| Compound | Case | Theory | Remark | ΔE_ads (negative means binding) [eV] |
|---|---|---|---|---|
| hexafluoroacetylacetone (enol) adsorbed on Si(100)-(2×1), with one OH and one H on each dimer, and every OH on the same side of the row | molecular adsorption, coverage 0.85 nm⁻² | ωB97M-V//r²SCAN+rVV10 | not checked against measurements; at best metastable, as a reacted form is lower in r2SCAN+rVV10 | -0.68 |